First-principles data

According to hybrid DFT (HSE06), AuNi₂Zn (P4/mmm, no. 123) (external pressure of 2.5 GPa) (remark: doubtful: the cell isn't fully relaxed) has a density of electronic states g(E) within roughly 0.2 eV on either side of the Fermi level of 0.293 states/eV per atom, a spin polarization ratio near the Fermi energy of -41.17 % and a largest on-site spin moment of 0.507 Bohr magnetons.
At the DFT (PBEsol) level, AuCuTe (Cmcm, no. 63) shows a density of electronic states g(E) within roughly 0.2 eV on either side of the Fermi level of 0.215 states/eV per atom.
According to HSE06+D3(BJ), MoPtSe₃Te (Cm, no. 8) has a density of electronic states g(E) within roughly 0.2 eV on either side of the Fermi level of 0.401 states/eV per atom.
According to LAK, B₆Ta₂W (R-3m, no. 166) has a density of electronic states g(E) within roughly 0.2 eV on either side of the Fermi level of 0.337 states/eV per atom.
According to DFT (r2SCAN), B₂CoPd (Pmc2₁, no. 26) (with the lattice vectors of CoNiB₂) has a density of electronic states g(E) within roughly 0.2 eV on either side of the Fermi level of 0.484 states/eV per atom.
At the DFT (PBEsol) level, Al₅Cu₂ (R-3m, no. 166) ((0001) in-plane biaxial strain of -1.6%) shows a density of electronic states g(E) within roughly 0.2 eV on either side of the Fermi level of 0.322 states/eV per atom, an elastic strain energy of 4.562 meV/atom and an average of the two in-plane principal stresses (tension taken as positive) of -3.243 GPa.
At the DFT (r2SCAN) level, C₂HfZr (P4/mmm, no. 123) shows a density of electronic states g(E) within roughly 0.2 eV on either side of the Fermi level of 0.118 states/eV per atom.
At the HSEsol level, V2Al (I4/mmm) shows a density of electronic states g(E) within roughly 0.2 eV on either side of the Fermi level of 0.481 states/eV per atom, a mean magnitude of the group velocity on the Fermi surface of 4.650 10⁵ m/s, an arithmetic mean of the Voigt and Reuss shear moduli of 109.8 GPa, a VRH-averaged elastic modulus E of 272.2 GPa, an elastic stiffness coefficient c11 of 294.1 GPa and an elastic stiffness coefficient c12 of 150.5 GPa.
According to DFT (r2SCAN), Au₃BaNi₂ (P6/mmm, no. 191) (remark: doubtful: the cells may be in different spin or electronic states, so their differences needn't come from the stated change) has a density of electronic states g(E) within roughly 0.2 eV on either side of the Fermi level of 0.569 states/eV per atom.
At the DFT (r2SCAN) level, AgGa₂MnTe₄ (I-42m, no. 121) shows a density of electronic states g(E) within roughly 0.2 eV on either side of the Fermi level of 0.335 states/eV per atom, a spin polarization ratio near the Fermi energy of -35.75 %, an elastic stiffness coefficient c11 of 53.06 GPa, an elastic stiffness coefficient c12 of 31.12 GPa, an elastic stiffness coefficient c13 of 34.47 GPa and an elastic stiffness coefficient c33 of 45.61 GPa.
According to DFT (PBEsol), NbTiZn₄ (F-43m, no. 216) has a density of electronic states g(E) within roughly 0.2 eV on either side of the Fermi level of 1.109 states/eV per atom.
At the DFT (PBEsol) level, Al₄Co₃Cu (P2/m, no. 10) (+3.6% [001] uniaxial strain) shows a density of electronic states g(E) within roughly 0.2 eV on either side of the Fermi level of 0.560 states/eV per atom, an elastic strain energy of 11.02 meV/atom and a uniaxial normal stress (compression negative) of 8.287 GPa.
According to DFT (PBEsol), Hf2Ir2Co2InSn (P-4m2) (on the lattice of Hf2Ir2Co2ZnIn) has a density of electronic states g(E) within roughly 0.2 eV on either side of the Fermi level of 0.533 states/eV per atom, a spin polarization ratio near the Fermi energy of 1.29 % and a largest on-site spin moment of 1.137 Bohr magnetons.
At the DFT (LDA) level, Mo₂NbW (Fm-3m, no. 225) (with the lattice vectors of NbWCr₂) shows a density of electronic states g(E) within roughly 0.2 eV on either side of the Fermi level of 0.490 states/eV per atom.
According to DFT (PBEsol), Co₄Fe₄NiPt (Amm2, no. 38) ([001] axis strained by -4.5%, remaining dimensions unchanged) has a density of electronic states g(E) within roughly 0.2 eV on either side of the Fermi level of 1.223 states/eV per atom, a spin polarization ratio near the Fermi energy of -17.35 %, a largest on-site spin moment of 2.499 Bohr magnetons, an elastic strain energy of 19.79 meV/atom and a uniaxial normal stress (compression negative) of -12.34 GPa.
At the DFT (r2SCAN) level, Ti4O5 (I4/m) (+1% biaxial strain in the (100) plane) shows a density of electronic states g(E) within roughly 0.2 eV on either side of the Fermi level of 0.452 states/eV per atom, an elastic strain energy of 2.744 meV/atom and an average of the two in-plane principal stresses (tension taken as positive) of 4.224 GPa.